First-principles data

## MnP-type NiSi (Pnma), -1% biaxial strain in the (001) plane
PBE results
DOS near EF (about ±0.2 eV): 0.299 states/eV per atom
total energy per atom referenced to zero strain: 2.330 meV per atom
half-trace of the in-plane stress tensor (compression negative): -2.847 GPa

## Mg₇Zr (Fm-3m)
r2SCAN+rVV10 results
remark: doubtful
DOS near EF (about ±0.2 eV): 0.844 states/eV per atom

## WNb (Imma)
WC results
DOS near EF (about ±0.2 eV): 0.608 states/eV per atom
average vF: 6.692 10⁵ m/s

## MnRuAs (P-62m), under 4.5 GPa
PBE results
DOS near EF (about ±0.2 eV): 0.431 states/eV per atom
near-EF spin polarization: -37.60 %
maximum local spin moment: 3.963 Bohr magnetons

## TiPt₂NiSi₄ (Pm), +1.6% isotropic strain within the (010) plane
r2SCAN results
DOS near EF (about ±0.2 eV): 0.548 states/eV per atom

## LaPd₂As₂ (I4/mmm)
WC results
DOS near EF (about ±0.2 eV): 0.334 states/eV per atom

## delta-NbN
r2SCAN+rVV10 results
DOS near EF (about ±0.2 eV): 0.463 states/eV per atom
average vF: 8.396 10⁵ m/s

## Pb2CoMgO4 (P4/mmm)
PBEsol results
DOS near EF (about ±0.2 eV): 0.418 states/eV per atom
near-EF spin polarization: -25.73 %
maximum local spin moment: 0.592 Bohr magnetons